formula	symmetry	system	functional	result
SrCaZn	P4/nmm	-	r2SCAN	phonon-limited resistivity at 300 K along the best direction in r2SCAN, with any correction for spin-orbit coupling 25.13 μΩ cm
GaZnLa3Ge4	Cm	-	r2SCAN	phonon-limited resistivity at 300 K along the best direction in r2SCAN, with any correction for spin-orbit coupling 48.51 μΩ cm
AlMoZr	Amm2	-	r2SCAN	phonon-limited resistivity at 300 K along the best direction in r2SCAN, with any correction for spin-orbit coupling 105.68 μΩ cm
α-MoSi2	-	-	r2SCAN	phonon-limited resistivity at 300 K along the best direction in r2SCAN, with any correction for spin-orbit coupling 11.62 μΩ cm
ZnNd4S3	I4/mmm	-	r2SCAN	phonon-limited resistivity at 300 K along the best direction in r2SCAN, with any correction for spin-orbit coupling 32.72 μΩ cm
Zr4BN	Imma	-	r2SCAN	phonon-limited resistivity at 300 K along the best direction in r2SCAN, with any correction for spin-orbit coupling 27.42 μΩ cm
Ni3Sn-type Rh3Mo	-	-	r2SCAN	phonon-limited resistivity at 300 K along the best direction in r2SCAN, with any correction for spin-orbit coupling 19.45 μΩ cm
Rh7Sc4Ge6	Im-3m	-	r2SCAN	phonon-limited resistivity at 300 K along the best direction in r2SCAN, with any correction for spin-orbit coupling 42.02 μΩ cm
PdBr	R-3m	-	r2SCAN	phonon-limited resistivity at 300 K along the best direction in r2SCAN, with any correction for spin-orbit coupling 98.64 μΩ cm
Zr2Sc3N4	C2/m	-	r2SCAN	phonon-limited resistivity at 300 K along the best direction in r2SCAN, with any correction for spin-orbit coupling 36.79 μΩ cm
Ti2Sc2N3	C2/m	-	r2SCAN	phonon-limited resistivity at 300 K along the best direction in r2SCAN, with any correction for spin-orbit coupling 34.07 μΩ cm
AlZn3Nb2	R-3m	-	r2SCAN	phonon-limited resistivity at 300 K along the best direction in r2SCAN, with any correction for spin-orbit coupling 32.03 μΩ cm
ScRu2Al	Fm-3m	spin-orbit: if heavy	r2SCAN	phonon-limited resistivity at 300 K along the best direction in r2SCAN, with any correction for spin-orbit coupling 20.24 μΩ cm; ratio of the highest to the lowest resistivity by direction in r2SCAN, with any correction for spin-orbit coupling 1.00; phonon-limited resistivity at 77 K by Ziman's formula in r2SCAN, with any correction for spin-orbit coupling 3.10 μΩ cm; rise of the phonon-limited resistivity with temperature at 300 K in r2SCAN, with any correction for spin-orbit coupling 0.364 % per K; Drude lifetime of the electrons at 300 K in r2SCAN, with any correction for spin-orbit coupling 7.4 fs; plasma energy in r2SCAN, with any correction for spin-orbit coupling 5.72 eV
Ru2SiB2	I4/mmm	-	r2SCAN	phonon-limited resistivity at 300 K along the best direction in r2SCAN, with any correction for spin-orbit coupling 37.27 μΩ cm
Cu2ZrSi2	I4/mmm	-	r2SCAN	phonon-limited resistivity at 300 K along the best direction in r2SCAN, with any correction for spin-orbit coupling 24.61 μΩ cm
SrPd5	P6/mmm	-	r2SCAN	phonon-limited resistivity at 300 K along the best direction in r2SCAN, with any correction for spin-orbit coupling 17.37 μΩ cm